crystal, space group, system, method, remark, result
w-aluminium nitride, -, "Sc_Al-Hf_Al associate, charge 0, spin 1/2, about C1 symmetry, nucleus: N with 3 Al at 1.87 to 1.90 Å and 1 Hf at 2.09 Å, 4.88 Å from the atom with the most spin", HSE, -, isotropic ¹⁴N hyperfine coupling a 9.33 MHz; axial ¹⁴N hyperfine coupling b (A∥ = a + 2b) 1.39 MHz; quadrupole coupling eQVzz/h of ¹⁴N -0.91 MHz; field-gradient asymmetry η 0.15; net spin on the atom (in its Voronoi cell) 0.029 electrons; net s spin on the atom (in its PAW sphere) 0.003 electrons
polar o-Hf0.5Zr0.5O2 with 12.5% of the cations replaced by Ti, -, "Hf14Zr14Ti4O64 SQS (one configuration), (111) film strained biaxially by 0%, collective polarization reversal, anions crossing the cation planes, Pbcm-mediated", r2SCAN+rVV10, not checked against measurements, "switching barrier 121.3 meV per formula unit; energy of the reversed state relative to the start, with the dopants left in place 0.9 meV per formula unit; spontaneous polarization (half the charge switched along c) 69.8 μC/cm²; spontaneous polarization (normal to the film) 40.7 μC/cm²"
B4 zinc(II) oxide, -, "Pd_Zn, charge +2, spin 1, about C3v symmetry, nucleus: O with 4 Zn at 1.94 to 1.98 Å, 4.97 Å from the atom with the most spin, mean of 6 alike", DD-PBE0 on HSE06 geometries, -, isotropic ¹⁷O hyperfine coupling a -1.32 MHz; axial ¹⁷O hyperfine coupling b (A∥ = a + 2b) -1.17 MHz; quadrupole coupling eQVzz/h of ¹⁷O -0.39 MHz; net spin on the atom (in its Voronoi cell) 0.012 electrons
a-InGaZnO (In:Ga:Zn = 1:4:1), -, "Zn atom (bonded to 5 O; 2.18 Å from the defect) at an O vacancy holding two H (charge +2; as one H on metal and a hydroxyl; the missing O was bonded to 1 In, 1 Ga and 1 Zn; nearest metals Ga at 2.0 Å, In at 2.2 Å, Zn at 2.2 Å, Ga at 3.2 Å and Ga at 3.8 Å)", r²SCAN, "not checked against measurements; a learned potential made the glass; without the cell's charged background, about 0.2 eV higher per unit of positive charge; with the core hole its sign may differ", initial-state Zn 1s binding-energy shift (relative to its element's mean in the defect-free film) 0.51 eV; initial-state Zn 1s binding-energy shift (relative to the same atom without the defect) 0.62 eV
bare monoclinic-phase HfO2 (-111) substrate, -, "Cl atom (in Cl3Si; bonded to Si, and to Hf of the surface; Cl-Si 2.15 Å, Cl-surface Hf 2.93 Å) of the adsorbed product of the step SiCl3* → SiCl2* + Cl* (earlier: Si2Cl6 dissociates at its bond to SiCl3; SiCl3 = trichlorosilyl), θ = 0.76 nm⁻²", PBEsol ΔSCF on r2SCAN+rVV10 geometries, "its lab check passed, but had no case like this; the product may have lower forms", "core-level Cl 2p3/2 binding energy (from the vacuum level of the adsorbate-free surface, calibrated to one measured line) 204.23 eV"
α-cristobalite SiO2(101) surface with 4.9 single silanols/nm², -, "etch step (*NH)SiF2(CH3) + HCl(g) → *NH2 + SiClF2(CH3)(g) (HCl breaking the last Si-N back bond), simulation box with 1.63 nm² in-plane area", r2SCAN+rVV10, this method missed its lab check on barriers; a higher saddle may lie on the way; the saddle covers only a later part of the step, "activation barrier (from the adsorbed state) 0.40 eV; transition-state energy (relative to the separated reactants) 0.08 eV; overall barrier (largest rise from any state to a later one, desorption included) 0.49 eV"
amorphous Al2O3 with 7.2 OH per nm², -, "C atom (in C12H33N4Zr; bonded to 2 H, N and C; one of 4 alike) of reacted Zr(NEtMe)4 (turned into C12H33N4Zr (with H from the slab, on O)), coverage 0.45 per nm²", PBEsol ΔSCF on r2SCAN+rVV10 geometries, "its lab check passed, but had no case like this; one small patch, and a learned potential made the glass; the surface is metastable, as it has a lower form; other products may be lower", "core-level C 1s binding energy (from the vacuum level of the adsorbate-free surface, calibrated to one measured line) 290.78 eV"
zeta-niobia, -, Re_Nb, HSE, -, emission width at 300 K (hole capture at charge +1) 0.75 eV
interstitial H in the Si3N4/Si(111) interface region, -, "0.9 Å into the amorphous Si3N4 from interface 1, bonded to 1 N at charge +1, bonded to 1 N at charge -1, Fermi level at the VBM of Si, against H2 molecules", HSE, "one site in one model; the H stays a proton, with its electrons on the stack's own atoms; not checked against measurements", formation energy (charge 0) 0.70 eV; formation energy (charge -1) 1.72 eV
tantalum diboride (TaB2), P6/mmm, Ni interstitial migration, RPBE on r2SCAN geometries, not checked against measurements; a lower path may be missing, "migration barrier (within the (001) plane) 3.12 eV; migration barrier (in all three dimensions) 3.16 eV; solution energy at the highest saddle (against bulk Ni) 7.15 eV; migration barrier as a true interstitial, never resting on a host atom's site 0.30 eV"
bare β-Ga2O3(010), -, "ordered monolayer of the sulfonic acid C12H26O3S (R-SO3H → RSO3* + H*, R = dodecyl, H* on a surface anion), 4.37 molecules per nm², 3 per cell", rev-vdW-DF2, this kind of calculation missed its lab check, "monolayer thickness (from the uncoated surface's top atom to the molecules', not counting H) 14.8 Å"
gas-phase oxidative addition Ru(Me-amd)2(CO) + SiH2Cl2 → Ru(Me-amd)2(SiH2Cl)Cl(CO), -, "Me-amd: N,N'-dimethylacetamidinate", PBE0-D3(BJ)//ωB97X-D3(BJ), "the same calculation in ωB97M-V missed its lab check on transition metals' reaction enthalpies; a species has a lower, rearranged form; the bond is only partly broken in the product", reaction enthalpy at 298 K -48.3 kJ/mol